First-principles data

1. CsSbS2 (P2_1/c, #14): r²SCAN+rVV10 shifted to the HSE06 gap direct optical absorption onset E_onset at 1 μm⁻¹ 2.79 eV, calculated blueshift of the absorption onset from the bandgap 0.17 eV, direct optical absorption onset E_onset at 10 μm⁻¹ 3.18 eV, α_dir(589 nm) 0.00 per μm, photovoltaic efficiency limit of a 0.5 μm film from direct optical transitions 6.7 %
2. Sr2CuF6 (Cmce): r²SCAN shifted to the HSE06 gap direct optical absorption onset E_onset at 1 μm⁻¹ 7.61 eV, calculated blueshift of the absorption onset from the bandgap 2.06 eV, direct optical absorption onset E_onset at 10 μm⁻¹ 7.88 eV, α_dir(589 nm) 0.00 per μm, photovoltaic efficiency limit of a 0.5 μm film from direct optical transitions 0.0 %
3. C10H9NO3S (P-1, #2): r²SCAN+rVV10 shifted to the HSE06 gap direct optical absorption onset E_onset at 1 μm⁻¹ 4.56 eV, calculated blueshift of the absorption onset from the bandgap 0.02 eV, direct optical absorption onset E_onset at 10 μm⁻¹ 4.80 eV, α_dir(589 nm) 0.00 per μm, photovoltaic efficiency limit of a 0.5 μm film from direct optical transitions 0.0 %
4. CsMnGa2(PO4)3·2H2O (C2/c, #15): r²SCAN+U shifted to the HSE06 gap direct optical absorption onset E_onset at 1 μm⁻¹ 6.35 eV, calculated blueshift of the absorption onset from the bandgap 1.43 eV, direct optical absorption onset E_onset at 10 μm⁻¹ 7.92 eV, α_dir(589 nm) 0.00 per μm, photovoltaic efficiency limit of a 0.5 μm film from direct optical transitions 0.0 %
5. RaCaFe4O8 (P-31m): r²SCAN+U shifted to the HSE06 gap direct optical absorption onset E_onset at 1 μm⁻¹ 4.72 eV, calculated blueshift of the absorption onset from the bandgap 0.02 eV, direct optical absorption onset E_onset at 10 μm⁻¹ 4.81 eV, α_dir(589 nm) 0.00 per μm, photovoltaic efficiency limit of a 0.5 μm film from direct optical transitions 0.0 %
6. C16H14Cu2I2S2 (P-1): r²SCAN+rVV10 shifted to the HSE06 gap direct optical absorption onset E_onset at 1 μm⁻¹ 3.77 eV, calculated blueshift of the absorption onset from the bandgap 0.07 eV, direct optical absorption onset E_onset at 10 μm⁻¹ 4.05 eV, α_dir(589 nm) 0.00 per μm, photovoltaic efficiency limit of a 0.5 μm film from direct optical transitions 0.3 %
7. C22H18N4O2S2 (P-1, #2): r²SCAN+rVV10 shifted to the HSE06 gap direct optical absorption onset E_onset at 1 μm⁻¹ 2.84 eV, calculated blueshift of the absorption onset from the bandgap 0.07 eV, direct optical absorption onset E_onset at 10 μm⁻¹ 3.78 eV, α_dir(589 nm) 0.00 per μm, photovoltaic efficiency limit of a 0.5 μm film from direct optical transitions 6.3 %
8. TlCu2Br2Cl (Cmcm, #63): r²SCAN+rVV10 shifted to the HSE06 gap direct optical absorption onset E_onset at 1 μm⁻¹ 3.53 eV, calculated blueshift of the absorption onset from the bandgap 0.28 eV, direct optical absorption onset E_onset at 10 μm⁻¹ 3.91 eV, α_dir(589 nm) 0.00 per μm, photovoltaic efficiency limit of a 0.5 μm film from direct optical transitions 1.1 %
9. CsTl2PbBr5 (Immm, #71): r²SCAN+rVV10 shifted to the HSE06 gap direct optical absorption onset E_onset at 1 μm⁻¹ 3.08 eV, calculated blueshift of the absorption onset from the bandgap 0.02 eV, direct optical absorption onset E_onset at 10 μm⁻¹ 3.47 eV, α_dir(589 nm) 0.00 per μm, photovoltaic efficiency limit of a 0.5 μm film from direct optical transitions 3.7 %
10. C2HCsN8 (Pc, #7): r²SCAN+rVV10 shifted to the HSE06 gap direct optical absorption onset E_onset at 1 μm⁻¹ 5.08 eV, calculated blueshift of the absorption onset from the bandgap 0.00 eV, direct optical absorption onset E_onset at 10 μm⁻¹ 5.44 eV, α_dir(589 nm) 0.00 per μm, photovoltaic efficiency limit of a 0.5 μm film from direct optical transitions 0.0 %
11. ZnSbF7 (Imma): r²SCAN shifted to the HSE06 gap direct optical absorption onset E_onset at 1 μm⁻¹ 6.76 eV, calculated blueshift of the absorption onset from the bandgap 1.04 eV, direct optical absorption onset E_onset at 10 μm⁻¹ 7.47 eV, α_dir(589 nm) 0.00 per μm, photovoltaic efficiency limit of a 0.5 μm film from direct optical transitions 0.0 %
12. β-Cu2V2O7 (C2/c): r²SCAN shifted to the HSE06 gap direct optical absorption onset E_onset at 1 μm⁻¹ 3.71 eV, calculated blueshift of the absorption onset from the bandgap 0.14 eV, direct optical absorption onset E_onset at 10 μm⁻¹ 3.82 eV, α_dir(589 nm) 0.00 per μm, photovoltaic efficiency limit of a 0.5 μm film from direct optical transitions 0.5 %